Calculated properties

Compound  Functional  Remark  p-type Schottky barrier [eV]
HfO₂–largely disordered Ta₃Ca interface, with 4.5 interfacial O atoms per nm²  r²SCAN with HSE06 band edges  a learned potential made the glass; doubtful  4.479